Calculated properties

compound; symmetry; method; result
CoAgF3; P-1, triclinic; r2SCAN+U; "hole effective mass at 22° from [11−1] 5.5 m_0; hole effective mass at 11° from [1−10] 7.3 m_0; hole effective mass at 10° from [011] 13 m_0"
MoMn2Sr3O9; P-3m1, trigonal; HSE06; magnitude of the largest Mn magnetic moment within atomic spheres 3.47 μB
In3Ti2Mg; P4/mmm, tetragonal; r²SCAN; "Ti-3d N(EF) per eV per Ti atom 1.01; In-5s N(EF) per eV per In atom 0.037; In-5p N(EF) per eV per In atom 0.21"
Ru2PdAl3; P4/mmm; r²SCAN; "Ru–Al nearest-neighbor distance 2.52 angstrom; Pd–Al nearest-neighbor distance 2.68 angstrom"
scheelite-type ScVO4; I41/a; r²SCAN; "in-plane (ab) hole effective mass 1.9 m_0; mh* along c 41 m_0"
ZnCuF5; C2/c, monoclinic; r²SCAN; "shear modulus 29.5 GPa; Young's modulus of elasticity 79.2 GPa; Poisson coefficient 0.34; ρ_calc 4.52 g/cm^3; bulk modulus 83.7 GPa; elastic anisotropy (universal index) 4.9"
PtHfY; Pnma, orthorhombic; r²SCAN; "imaginary part of the interband dielectric function at 3 eV 10; imaginary part of the interband dielectric function at 5 eV 11"
Ir2Hf; I41/amd, tetragonal; r²SCAN; "Bader volume averaged over Hf sites 11.6 Å³; Bader volume averaged over Ir sites 18.1 Å³"